DFT results

- Hf2Ni in I4/mcm, structure optimized with r2SCAN: LAK + Boltzmann transport with a constant mean free path (remark: not checked against measurements) Δρ⊥/ρ0 (orbital, averaged over three axes, Bλ = 100 T·nm) 4.6 %, Δρ⊥/ρ0 (orbital, averaged over three axes, Bλ = 1000 T·nm) 120 %, longitudinal orbital MR (three-axis average, field × mean free path = 100 T nm) 2.5 %, longitudinal orbital MR (three-axis average, field × mean free path = 1000 T nm) 40 %
- MgCu2 in Fd-3m, structure optimized with r2SCAN: HSE06 + Boltzmann transport with a constant mean free path (remark: not checked against measurements) Δρ⊥/ρ0 (orbital, averaged over three axes, Bλ = 100 T·nm) 3.4 %, Δρ⊥/ρ0 (orbital, averaged over three axes, Bλ = 1000 T·nm) 55 %, longitudinal orbital MR (three-axis average, field × mean free path = 100 T nm) 1.8 %, longitudinal orbital MR (three-axis average, field × mean free path = 1000 T nm) 27 %
- Ni4Au2Si7 in C2/m, r²SCAN geometry, b < c < a setting: LAK + Boltzmann transport with a constant mean free path (remark: not checked against measurements) Δρ⊥/ρ0 (orbital, averaged over three axes, Bλ = 100 T·nm) 1.6 %, Δρ⊥/ρ0 (orbital, averaged over three axes, Bλ = 1000 T·nm) 39 %, longitudinal orbital MR (three-axis average, field × mean free path = 100 T nm) 0.80 %, longitudinal orbital MR (three-axis average, field × mean free path = 1000 T nm) 17 %
- Lu2Cu2In in P4/mbm, structure optimized with r2SCAN: LAK + Boltzmann transport with a constant mean free path (remark: not checked against measurements) Δρ⊥/ρ0 (orbital, averaged over three axes, Bλ = 100 T·nm) 3.0 %, Δρ⊥/ρ0 (orbital, averaged over three axes, Bλ = 1000 T·nm) 45 %, longitudinal orbital MR (three-axis average, field × mean free path = 100 T nm) 1.1 %, longitudinal orbital MR (three-axis average, field × mean free path = 1000 T nm) 16 %
- La2C2Cl in C2/c, r²SCAN geometry, b < c < a setting: PBEsol + Boltzmann transport with a constant mean free path (remark: not checked against measurements) Δρ⊥/ρ0 (orbital, averaged over three axes, Bλ = 100 T·nm) 1.5 %, Δρ⊥/ρ0 (orbital, averaged over three axes, Bλ = 1000 T·nm) 40 %, longitudinal orbital MR (three-axis average, field × mean free path = 100 T nm) 1.5 %, longitudinal orbital MR (three-axis average, field × mean free path = 1000 T nm) 30 %
- RhPb2 in I4/mcm, structure optimized with r2SCAN: LAK + Boltzmann transport with a constant mean free path (remark: not checked against measurements) Δρ⊥/ρ0 (orbital, averaged over three axes, Bλ = 100 T·nm) 2.9 %, Δρ⊥/ρ0 (orbital, averaged over three axes, Bλ = 1000 T·nm) 68 %, longitudinal orbital MR (three-axis average, field × mean free path = 100 T nm) 1.4 %, longitudinal orbital MR (three-axis average, field × mean free path = 1000 T nm) 25 %
- Pd2As in Cmc21, r²SCAN geometry, a < c < b setting: r2SCAN + spin-orbit coupling + Boltzmann transport with a constant mean free path (remark: not checked against measurements) Δρ⊥/ρ0 (orbital, averaged over three axes, Bλ = 100 T·nm) 2.5 %, Δρ⊥/ρ0 (orbital, averaged over three axes, Bλ = 1000 T·nm) 79 %, longitudinal orbital MR (three-axis average, field × mean free path = 100 T nm) 1.1 %, longitudinal orbital MR (three-axis average, field × mean free path = 1000 T nm) 21 %
- SrNi2Ge in P63/mmc, structure optimized with r2SCAN: HSE06 + Boltzmann transport with a constant mean free path (remark: not checked against measurements) Δρ⊥/ρ0 (orbital, averaged over three axes, Bλ = 100 T·nm) 0.99 %, Δρ⊥/ρ0 (orbital, averaged over three axes, Bλ = 1000 T·nm) 17 %, longitudinal orbital MR (three-axis average, field × mean free path = 100 T nm) 0.44 %, longitudinal orbital MR (three-axis average, field × mean free path = 1000 T nm) 3.8 %
- inverse perovskite Ti3AlN, structure optimized with r2SCAN: HSE06 + Boltzmann transport with a constant mean free path (remark: not checked against measurements; the lattice has imaginary phonons at 295 K in one or more functionals) Δρ⊥/ρ0 (orbital, averaged over three axes, Bλ = 100 T·nm) 2.2 %, Δρ⊥/ρ0 (orbital, averaged over three axes, Bλ = 1000 T·nm) 78 %, longitudinal orbital MR (three-axis average, field × mean free path = 100 T nm) 1.3 %, longitudinal orbital MR (three-axis average, field × mean free path = 1000 T nm) 32 %
- MgZr2 in R-3m, structure optimized with r2SCAN: HSE06 + Boltzmann transport with a constant mean free path (remark: not checked against measurements) Δρ⊥/ρ0 (orbital, averaged over three axes, Bλ = 100 T·nm) 0.58 %, Δρ⊥/ρ0 (orbital, averaged over three axes, Bλ = 1000 T·nm) 33 %, longitudinal orbital MR (three-axis average, field × mean free path = 100 T nm) 0.52 %, longitudinal orbital MR (three-axis average, field × mean free path = 1000 T nm) 25 %
- Hf4NiP in P4/mcc, r2SCAN structure: r2SCAN + Boltzmann transport with a constant mean free path (remark: not checked against measurements) Δρ⊥/ρ0 (orbital, averaged over three axes, Bλ = 100 T·nm) 4.6 %, Δρ⊥/ρ0 (orbital, averaged over three axes, Bλ = 1000 T·nm) 110 %, longitudinal orbital MR (three-axis average, field × mean free path = 100 T nm) 1.9 %, longitudinal orbital MR (three-axis average, field × mean free path = 1000 T nm) 32 %
- MgIn3 in Pm-3m, structure optimized with r2SCAN: LAK + Boltzmann transport with a constant mean free path (remark: not checked against measurements) Δρ⊥/ρ0 (orbital, averaged over three axes, Bλ = 100 T·nm) 1.6 %, Δρ⊥/ρ0 (orbital, averaged over three axes, Bλ = 1000 T·nm) 42 %, longitudinal orbital MR (three-axis average, field × mean free path = 100 T nm) 0.83 %, longitudinal orbital MR (three-axis average, field × mean free path = 1000 T nm) 15 %
- WNiP in P-62m, structure optimized with r2SCAN: r2SCAN + spin-orbit coupling + Boltzmann transport with a constant mean free path (remark: not checked against measurements) Δρ⊥/ρ0 (orbital, averaged over three axes, Bλ = 100 T·nm) 1.1 %, Δρ⊥/ρ0 (orbital, averaged over three axes, Bλ = 1000 T·nm) 29 %, longitudinal orbital MR (three-axis average, field × mean free path = 100 T nm) 0.40 %, longitudinal orbital MR (three-axis average, field × mean free path = 1000 T nm) 8.1 %
- CsRu2As2 in I4/mmm, r2SCAN structure: HSE06 + Boltzmann transport with a constant mean free path (remark: not checked against measurements) Δρ⊥/ρ0 (orbital, averaged over three axes, Bλ = 100 T·nm) 1.4 %, Δρ⊥/ρ0 (orbital, averaged over three axes, Bλ = 1000 T·nm) 27 %, longitudinal orbital MR (three-axis average, field × mean free path = 100 T nm) 0.15 %, longitudinal orbital MR (three-axis average, field × mean free path = 1000 T nm) 2.2 %
- ZrTi2O in Cmmm, r2SCAN structure, axes c < a < b: r2SCAN + spin-orbit coupling + Boltzmann transport with a constant mean free path (remark: not checked against measurements) Δρ⊥/ρ0 (orbital, averaged over three axes, Bλ = 100 T·nm) 1.1 %, Δρ⊥/ρ0 (orbital, averaged over three axes, Bλ = 1000 T·nm) 31 %, longitudinal orbital MR (three-axis average, field × mean free path = 100 T nm) 0.46 %, longitudinal orbital MR (three-axis average, field × mean free path = 1000 T nm) 15 %
- CoPdP in P4/nmm, structure optimized with r2SCAN: r2SCAN + Boltzmann transport with a constant mean free path (remark: not checked against measurements) Δρ⊥/ρ0 (orbital, averaged over three axes, Bλ = 100 T·nm) 2.2 %, Δρ⊥/ρ0 (orbital, averaged over three axes, Bλ = 1000 T·nm) 74 %, longitudinal orbital MR (three-axis average, field × mean free path = 100 T nm) 1.8 %, longitudinal orbital MR (three-axis average, field × mean free path = 1000 T nm) 49 %